Calculated properties

r²SCAN predicts that Zr4AlN2 (Cmcm) has a phonon-limited resistivity at 300 K along the most conductive direction (r2SCAN, with any spin-orbit correction) of 21.99 uOhm cm. r²SCAN predicts that Ti2FeRu (Fm-3m) (spin-orbit: if heavy) has a phonon-limited resistivity at 300 K along the most conductive direction (r2SCAN, with any spin-orbit correction) of 6.42 uOhm cm, a ρ_max/ρ_min over directions (r2SCAN, SOC-corrected where applicable) of 1.00, a phonon contribution to the resistivity at 77 K from Ziman's formula with the r2SCAN functional and any spin-orbit coupling (SOC) correction of 0.54 uOhm cm, a d ln ρe-ph/dT at T = 300 K (r2SCAN, SOC-corrected where applicable) of 0.403 % per K, a Drude transport lifetime τtr at T = 300 K of 45.8 fs and a Drude plasma frequency calculated with r2SCAN of 4.08 eV.